First-principles data

compound & symmetry & theory & remark & longitudinal speed of sound in a polycrystal [km/s] & transverse speed of sound in a polycrystal [km/s] & elastic Debye temperature [K] \\
\hline
Au7Ge & Fm-3m & MACE-MPA-0 (machine-learned potential) & - & 2.796 & 0.713 & 92.11 \\
Mg$_3$BeP$_2$N$_6$ & P1, triclinic & PBEsol & - & 9.796 & 5.562 & 853.3 \\
Ti2PtAl3 & Cmmm & PBEsol & - & 6.038 & 3.367 & 451.0 \\
Co$_2$Al$_2$GaSi & Imma, orthorhombic & PBEsol & - & 6.364 & 3.387 & 474.3 \\
TiNiCuIn & F-43m & PET-OMat-S (machine-learned potential) & - & 4.849 & 2.317 & 316.7 \\
ScRhCuSi & F$\bar{4}$3m, cubic & PET-OMAD-S (machine-learned potential) & - & 5.021 & 1.529 & 215.4 \\
Ag$_2$AuCu$_5$ & Cmmm, orthorhombic & PBEsol & - & 4.375 & 2.034 & 286.7 \\
BaCaPt$_2$O$_6$ & Amm2, orthorhombic & PBEsol & - & 5.133 & 2.624 & 378.1 \\
Cr$_5$Pt & Cmmm, orthorhombic & PBEsol & doubtful & 5.750 & 3.151 & 453.7 \\
Zr6PtBiSb & P-6 & PBEsol & - & 4.779 & 2.625 & 312.2 \\
Li3PSe4 & P-43m & PET-OMAD-S (machine-learned potential) & - & 2.244 & 1.065 & 114.7 \\
Mg$_2$La$_3$Sn & Cmmm, orthorhombic & PBEsol & - & 3.498 & 1.853 & 199.6 \\
Ti2MoIr & Fm-3m & PET-OMAD-S (machine-learned potential) & - & 5.373 & 2.775 & 377.4 \\
CoPt$_7$ & Fm$\bar{3}$m, cubic & EAM (force field) & - & 4.382 & 1.934 & 266.5 \\
Li$_2$RbPSeS$_3$ & Cm, monoclinic & PBEsol & - & 4.120 & 2.257 & 264.9 \\
Hf$_2$Zr$_2$CN & Cmmm, orthorhombic & PBEsol & - & 5.733 & 3.238 & 426.9 \\